Calculations on the P-for-C substitution in the near-interface region of SiO2 on polar-oriented 4H-SiC (depth 3.8 Å in the 4H-SiC, SiO2 on Si-face (0001), interface 1) with HISS (remark: one site in one model; shallow levels aren't counted) yield a stable charge with the Fermi level at the VBM of 4H-SiC of 1 e and a stable charge with the Fermi level at the CBM of 4H-SiC of 0.00 e.

Calculations on ordered Re-for-W substitution (1 per 16 W sites) in tungsten [Im-3m] (neutral W15Re supercell, space group Pm-3m, uniaxial tension along [100], transverse stresses relaxed) with DFT-r2SCAN yield a distance between the W-W neighbours that the load stretches most (at 0% tensile strain) of 3.165 Å, a distance between the W-W neighbours that the load stretches most (at 1% tensile strain) of 3.197 Å, a distance between the W-W neighbours that the load stretches most (at 2.5% tensile strain) of 3.245 Å, a distance between the W-W neighbours that the load stretches most (at 5% tensile strain) of 3.327 Å, a distance between the W-W neighbours that the load stretches most (at 7.5% tensile strain) of 3.405 Å and a distance between the W-W neighbours that the load stretches most (at 10% tensile strain) of 3.481 Å.